## anatase TiO$_{2}$ (space group I4$_{1}$/amd), Cu interstitial
r2SCAN with HSE06 band edges results
remark: a lower state may be missing; less sure for a partly filled d or f shell; the host's gap is unsure
charge-state transition level (+3/+2) referenced to the VBM: 1.50 eV
charge-state transition level (+3/+2) under the CBM: 2.13 eV
charge-state transition level (+2/+1) referenced to the VBM: 2.73 eV
charge-state transition level (+2/+1) under the CBM: 0.90 eV

## monoclinic HfO$_{2}$, defect pair of a N interstitial and F at the O position, ground-state configuration in each charge state
hybrid DFT (HSE06) results
remark: the pair may not be bound; not checked against measurements
charge-state transition level (+2/0) referenced to the VBM: 2.23 eV
dε(+2/0)/dP, referenced to the VBM: 8 meV/GPa
d(E$_{C}$ − E$_{T}$)/dp, +2/0 level: -8 meV/GPa

## BN (space group F-43m), interstitial Ru
hybrid DFT (HSE06) results
remark: a lower state may be missing; less sure for a partly filled d or f shell; a charge may not be stable; the host's gap may be too narrow; this method missed its lab check
charge-state transition level (+2/+1) referenced to the VBM: 3.63 eV
charge-state transition level (+2/+1) under the CBM: 2.16 eV

## rutile SnO$_{2}$, O self-interstitial, ground-state configuration in each charge state
hybrid DFT (HSE06) results
remark: not checked against measurements
charge-state transition level (+2/+1) referenced to the VBM: 0.35 eV
dε(+2/+1)/dP, referenced to the VBM: 5 meV/GPa
d(E$_{C}$ − E$_{T}$)/dp, +2/+1 level: 50 meV/GPa

## trigonal YOF, In at the Y position
r2SCAN with HSE06 band edges results
remark: the host's gap may be too narrow; the carriers probably lie mostly on the host's atoms
charge-state transition level (0/-2) referenced to the VBM: 5.00 eV
charge-state transition level (0/-2) under the CBM: 1.63 eV

## α-As$_{2}$Te$_{3}$, Hf at the As position, 4i Wyckoff site, 6 Te neighbours, mean distance 2.87 Å
HSE06 + a hydrogenic model with r2SCAN's band mass results
remark: spin-orbit coupling matters here, and is left out; less sure for a partly filled d or f shell; this method missed its lab check
charge-state transition level (+1/0) referenced to the VBM: 0.76 eV
charge-state transition level (+1/0) under the CBM: 0.00 eV

## a-InGaZnO (In:Ga:Zn = 2:1:3) with one O atom replaced by N, oxygen position formerly bound to one gallium (1.89 Å) and two indium atoms (2.09, 2.19 Å)
hybrid DFT (HSE06) results
remark: a learned potential made the glass; not checked against measurements, and a related check on crystals missed; one site in one model; may include the glass's own relaxation
charge-state transition level (+1/-1) referenced to the VBM: 1.80 eV

## substitutional O on the Se site in a freestanding puckered SnSe monolayer
dielectric-dependent range-separated hybrid r2SCAN results
remark: one charge is never the lowest in HSE06 (negative U); an unsure charge correction; a charge is only barely stable; such values missed their lab check
charge-state transition level (+2/+1) referenced to the VBM: 0.22 eV
charge-state transition level (+2/+1) under the CBM: 1.97 eV
CTL (+2/+1) w.r.t. vacuum: -4.86 eV

## 4H-SiC (space group P63mc), interstitial Cu
DD-RSH-CAM + a hydrogenic model with r2SCAN's band mass results
remark: a lower state may be missing; less sure for a partly filled d or f shell; this method missed its lab check
charge-state transition level (+1/0) referenced to the VBM: 3.29 eV
charge-state transition level (+1/0) under the CBM: 0.05 eV

## monoclinic As2Se3 (space group P21/c), C on As's site, on the 4e site with 3 Se neighbours at a mean 2.42 Å
DD-RSH-CAM results
remark: this method missed its lab check
charge-state transition level (+1/0) referenced to the VBM: 0.64 eV
charge-state transition level (+1/0) under the CBM: 1.55 eV
charge-state transition level (0/-1) referenced to the VBM: 1.59 eV
charge-state transition level (0/-1) under the CBM: 0.60 eV

## diamond (C), defect pair of a H interstitial and a vacancy, ground-state configuration in each charge state
HSEsol results
charge-state transition level (0/-1) referenced to the VBM: 2.29 eV
dε(0/-1)/dP, referenced to the VBM: -2 meV/GPa
d(E$_{C}$ − E$_{T}$)/dp, 0/-1 level: 7 meV/GPa

## Si, defect pair of a N interstitial and a substitutional Sb impurity, μ$_{tot}$(q = +2) = 0 μB, μ$_{tot}$(q = +1) = 1 μB
hybrid DFT (HSE06) results
charge-state transition level (+2/+1) referenced to the VBM: 0.17 eV
charge-state transition level (+2/+1) under the CBM: 0.97 eV

## corundum (Al$_{2}$O$_{3}$), Co interstitial, μ$_{tot}$(q = +1) = 2 μB, μ$_{tot}$(q = 0) = 1 μB
DFT (r2SCAN) results
remark: one charge is never the lowest (negative U); this method missed its lab check
charge-state transition level (+1/0) referenced to the VBM: 6.52 eV
charge-state transition level (+1/0) under the CBM: 0.63 eV

## β-Si$_{3}$N$_{4}$ (space group P6$_{3}$/m), C at the Si position
DD-RSH-CAM results
remark: a charge may not be stable; the carriers may be the host's own
charge-state transition level (+2/+1) referenced to the VBM: 0.17 eV
charge-state transition level (+2/+1) under the CBM: 6.71 eV

## Nb on Mo's site in free-standing monolayer MoSi2N4
rev-vdW-DF2 results
remark: such values missed their lab check
charge-state transition level (0/-1) referenced to the VBM: 0.44 eV
charge-state transition level (0/-1) under the CBM: 1.32 eV
CTL (0/-1) w.r.t. vacuum: -5.14 eV

## zirconium ad-atom on a single freestanding sheet of 2H-phase MoS$_{2}$
rev-vdW-DF2 results
remark: the same atoms are lower as another defect; such values missed their lab check
charge-state transition level (+1/0) referenced to the VBM: 0.69 eV
charge-state transition level (+1/0) under the CBM: 1.04 eV
CTL (+1/0) w.r.t. vacuum: -5.47 eV
charge-state transition level (0/-1) referenced to the VBM: 1.98 eV
charge-state transition level (0/-1) under the CBM: -0.25 eV
CTL (0/-1) w.r.t. vacuum: -4.18 eV

## zinc-blende GaP (space group F-43m), Cl on P's site, in its lowest form at each charge
DFT (r2SCAN) results
remark: not checked against measurements
charge-state transition level (+2/0) referenced to the VBM: 1.26 eV
dε(+2/0)/dP, referenced to the VBM: -24 meV/GPa
d(E$_{C}$ − E$_{T}$)/dp, +2/0 level: 5 meV/GPa

## ordered Hf$_{0.5}$Zr$_{0.5}$O$_{2}$ (space group P-1), Na at the Zr position, ordered phase of the alloy
DD-RSH-CAM results
charge-state transition level (+1/0) referenced to the VBM: 1.47 eV
charge-state transition level (+1/0) under the CBM: 5.04 eV
charge-state transition level (0/-1) referenced to the VBM: 2.29 eV
charge-state transition level (0/-1) under the CBM: 4.23 eV
charge-state transition level (-1/-3) referenced to the VBM: 2.35 eV
charge-state transition level (-1/-3) under the CBM: 4.16 eV

## extra Ca atom in OSG (SiCOH) with a CH3:Si ratio of 1:3, most stable site in each amorphous cell, cell-averaged
PBEsol on r2SCAN geometries results
remark: not checked against measurements; the glass is a bond-switching model
charge-state transition level (+2/0) referenced to the VBM: 3.26 eV

## AlN, defect pair of a H interstitial and Zn at the Al position, ground-state configuration in each charge state
HSEsol results
remark: the pair may not be bound; not checked against measurements
charge-state transition level (0/-2) referenced to the VBM: 4.07 eV
dε(0/-2)/dP, referenced to the VBM: 0 meV/GPa
d(E$_{C}$ − E$_{T}$)/dp, 0/-2 level: 42 meV/GPa

## Cu substitutional at the Ga site of freestanding single-layer GaS
r2SCAN+rVV10+SOC results
remark: such values missed their lab check
charge-state transition level (+2/+1) referenced to the VBM: -0.95 eV
charge-state transition level (+2/+1) under the CBM: 3.76 eV
CTL (+2/+1) w.r.t. vacuum: -7.45 eV
charge-state transition level (+1/0) referenced to the VBM: -0.32 eV
charge-state transition level (+1/0) under the CBM: 3.12 eV
CTL (+1/0) w.r.t. vacuum: -6.81 eV

## Ge, substitutional Pd impurity
DD-RSH-CAM results
remark: an unsure finite-size correction; spin-orbit coupling matters here, and is left out; less sure for a partly filled d or f shell; a charge may not be stable; this method missed its lab check
charge-state transition level (-1/-2) referenced to the VBM: 0.71 eV
charge-state transition level (-1/-2) under the CBM: 0.00 eV

## cubic SrTiO$_{3}$ (space group Pm-3m), N at the O position
r2SCAN with HSE06 band edges results
remark: the host's gap is unsure; this method missed its lab check
charge-state transition level (+3/+2) referenced to the VBM: 1.09 eV
charge-state transition level (+3/+2) under the CBM: 2.24 eV
charge-state transition level (+2/-1) referenced to the VBM: 1.53 eV
charge-state transition level (+2/-1) under the CBM: 1.80 eV

## rutile GeO2 (space group P42/mnm), Ti on Ge's site, in its lowest form at each charge
DFT (r2SCAN) results
remark: one charge would lose its carrier to a band; not checked against measurements
charge-state transition level (0/-1) referenced to the VBM: 2.95 eV
dε(0/-1)/dP, referenced to the VBM: 18 meV/GPa
d(E$_{C}$ − E$_{T}$)/dp, 0/-1 level: 34 meV/GPa